Computed values

As measured, Si (Fd-3m) has a shear modulus of 63.7 GPa (diamond cubic, 300 K, square root of c44(c11-c12)/2 from single-crystal constants), a Young's modulus of 161 GPa (polycrystal, approximate value), a C11 of 165.78 GPa (single crystal, 298 K), a C12 of 64 GPa (cubic, single crystal, 298 K), a C44 of 80 GPa (single crystal, 300 K) and a Poisson's ratio of 0.22 (diamond, single crystal). When Si is calculated with LDA, the arithmetic mean of the Voigt and Reuss shear moduli is 61.54 GPa, the modulus of elasticity (Hill average) is 151.3 GPa, the elastic stiffness c11 is 155.0 GPa, the elastic stiffness c12 is 62.08 GPa, the elastic stiffness c44 is 74.27 GPa and the polycrystalline Poisson's ratio ν (Hill average) is 0.229.
When monoclinic NiFeGeSi (space group P21, monoclinic) is calculated with SevenNet-0 (machine-learned potential), the arithmetic mean of the Voigt and Reuss shear moduli is 41.36 GPa, the modulus of elasticity (Hill average) is 113.6 GPa, the polycrystalline Poisson's ratio ν (Hill average) is 0.373, the speed of sound (longitudinal, polycrystalline) is 5.229 km/s, the transverse wave speed c_T in a polycrystalline solid is 2.350 km/s and the Debye temperature derived from elastic moduli is 345.3 K.
We ran PET-OMAD-S (machine-learned potential) on trigonal Ge3C (space group P3m1, trigonal) and found that its arithmetic mean of the Voigt and Reuss shear moduli is 48.32 GPa, its modulus of elasticity (Hill average) is 124.3 GPa, its elastic stiffness c11 is 155.2 GPa, its elastic stiffness c12 is 54.27 GPa, its elastic stiffness c13 is 63.92 GPa and its elastic stiffness c33 is 208.0 GPa.
When rhombohedral AlInS3 (space group R3c, rhombohedral) is calculated with PET-OMat-S+D3(BJ) (machine-learned potential), the arithmetic mean of the Voigt and Reuss shear moduli is 33.67 GPa, the modulus of elasticity (Hill average) is 89.39 GPa, the elastic stiffness c11 is 148.2 GPa, the elastic stiffness c12 is 72.19 GPa, the elastic stiffness c13 is 57.23 GPa and the elastic stiffness c33 is 116.5 GPa.